Task: estimate the optB88-vdW result for CoMoSi (F-43m) (remark: doubtful: the smearing may have much effect on the result).
Answer: D(E) averaged from about 0.2 eV below to about 0.2 eV above EF 1.692 states/eV per atom and maximum local spin moment 0.000 Bohr magnetons

Q: What does DFT-LDA give for Pb2Rh3S2 (R-3m) (biaxially strained by +2% in the (0001) plane)?
A: The D(E) averaged from about 0.2 eV below to about 0.2 eV above EF is 0.573 states/eV per atom, the strain energy is 9.988 meV/atom and the half-trace of the in-plane stress tensor (compression negative) is 3.844 GPa.